Computed values

| Formula | Symmetry | Functional | Remark | Result |
|---|---|---|---|---|
| Ca5Al6O14 | Cmc21 | hybrid DFT (HSE06) | - | computed electronic band gap 6.0 eV |
| rhombohedral Na2BiNbO6 | R-3, No. 148 | DFT (r2SCAN) | - | heat of formation -2.0 eV per atom |
| orthorhombic K2Sn3O7 | Pnma, No. 62 | hybrid DFT (HSE06) | - | computed electronic band gap 3.6 eV |
| cubic La4Rh3(100) surface | I-43d, No. 220 | r2SCAN+rVV10 | perhaps lowered by a distortion | γ_surf 1.1 J/m² |